DFT results

Within r2SCAN+rVV10, the (012) surface of HgGeS (Pmmn) (ending in Ge over Hg) is found to have an outward displacement of the outermost Ge atoms relative to the slab centre of -0.09 Å.